harmonic transition-state theory on r2SCAN+rVV10//rev-vdW-DF2 gives the decomposition of chemisorbed or physisorbed CH3N(CH2)CH3 to surface-bound CH3N(CH2)CH2 and H on Al/Sc-terminated Al3Sc(111) (remark: the same calculation in rev-vdW-DF2 missed its lab check on barriers) a log10 of the rate constant of the forward reaction in s⁻¹ at 200 °C of 0.3, a log10 of the rate constant of the forward reaction in s⁻¹ at 300 °C of 2.5, a log10 of the rate constant of the forward reaction in s⁻¹ at 400 °C of 4.1 and a log10 of the reverse reaction rate per site in s⁻¹ at unit coverages and 300 °C of 0.2. DFT-HSE06 predicts that a B_Cd center in zinc-blende cadmium(II) sulfide (using elemental reference phases for the atomic chemical potentials) (remark: not checked against measurements) has a midgap formation energy of 1.67 eV, a favored charge state for the Fermi level at the gap center of 1 e and a ΔEf(q = +1) with the Fermi energy at the VBM of 0.62 eV. LDA on r2SCAN+rVV10 geometries gives a freestanding (100)-oriented Hf0.5Zr0.5O2 thin film 6 cation layers thick, cut from the ferroelectric orthorhombic Pca2_1 phase (polar axis c, Hf and Zr in alternate planes, 1×2 cell, bare, doped with 1 Ti for Hf per 51 Å² cell, dopants in the middle layers) (remark: not checked against measurements; the doped film is only metastable; its sign can depend on which middle layer the dopants took) a vacuum-level shift on doping at the face where the level was initially higher minus that at the face where it was initially lower of -0.01 eV. transition-state theory on optB88-vdW//r2SCAN+rVV10 predicts that H2O adsorbed on a full inhibitor layer of 2,2,6,6-tetramethyl-3,5-heptanedione (enol) (bound by Hthd + OH* → C11H19O2* + H2O; 1.4 per nm²) on amorphous SiO2 with 4.1 OH per nm² (1.45 nm² cell) (remark: r2SCAN+rVV10 missed its lab check on layers' densities and losses; one patch of a glass that a learned potential made; the reference surface relaxed to a lower form; the slab has a lower form) has an Arrhenius activation energy of molecular desorption at 250 °C of 0.35 eV, a log10 of the rate constant for non-dissociative desorption in s⁻¹ at 150 °C of 11.2, a log10 of the rate constant for non-dissociative desorption in s⁻¹ at 250 °C of 12.0, a log10 of the rate constant for non-dissociative desorption in s⁻¹ at 350 °C of 12.5 and a log10 of the rate constant for non-dissociative desorption in s⁻¹ at 450 °C of 12.9. r2SCAN with HSE06 band edges gives a H_O center in bixbyite indium sesquioxide (using elemental reference phases for the atomic chemical potentials) (remark: not checked against measurements) a midgap formation energy of 2.21 eV and a favored charge state for the Fermi level at the gap center of 1 e. B3LYP-D4/C-PCM predicts that the first transition state in the aqueous cleavage of the Si-O bond of SiH2(OSiH3)-OSiH3 (a cluster model of hydrogen silsesquioxane) by HF2⁻ (3 further explicit waters, etchant at 1 mol/L, associative path; at this point: Si-F forms) has a distance between the central Si and the leaving O of 1.647 Å, an imaginary frequency magnitude of 72 cm-1, a length of the forming Si–F bond of 2.221 Å and an angle between the incoming and leaving groups at the reaction center of 83 °. r2SCAN+rVV10 gives monolayer GeS in the SnS structure (+4% uniaxial zigzag strain, no in-plane Poisson relaxation, optimization started from the polar phase) (remark: not checked against measurements) a normal component of the 2D stress tensor along armchair (tension-positive convention) of 0.69 N/m and a 2D normal stress along the zigzag axis (tension positive, compression negative) of 1.82 N/m. ωB97X-D3(BJ) predicts that gaseous Ru(MeCp)H⁺ (doublet, cation of: hydrido(methylcyclopentadienyl)ruthenium) has an E_ZPE of 3.276 eV. r2SCAN+rVV10 gives the reaction Si-CH3 + HF → Si-F + CH4 of one molecule with one Si-CH3 bond in Si36N22C28H54 model of a-SiCN:H at 39 at% H (at one 1.87 Å bond picked for a low transition state, with the attacked Si bonded to 2 N and 2 C, and the leaving C to 3 H and 1 Si at angles of 110°, 111° and 113° to the bond, before the molecule comes) (remark: the glass is a bond-switching model) a Bader charge on the attacked Si atom of 2.95 e and a Bader charge of the leaving carbon of -0.74 e. ωB97X-D3(BJ) predicts that the gas-phase ligand exchange Ga(CH3)3 + SiH2Cl2 → GaH(CH3)2 + SiHCl2CH3 has an entropy of activation at 298 K and 1 bar (singlet pathway, from separated reactants) of -183.3 J/(mol K) and a zero-point energy correction to the activation enthalpy from separated reactants (singlet pathway) of 11.2 kJ mol⁻¹. r2SCAN+rVV10//rev-vdW-DF2 gives atomic Br adlayer on Al-terminated Al3Ta(110) (surface cell area 1.4 nm²) (remark: not checked against measurements; the surface itself rearranges; lies above a mixture of thinner and denser layers in rev-vdW-DF2) a ΔEf per adsorbate at 7.2 nm^-2 vs. Br2(g), mean of -2.01 eV. r2SCAN+rVV10 predicts that P21/c ZrO2 with 3.12% of the cations replaced by Ca and 6.25% by Ta (fully relaxed Zr29Ta2CaO64 supercell, one special quasi-random structure) has a density of 6.049 g/cc and an effective polar optical phonon frequency of 345 cm-1.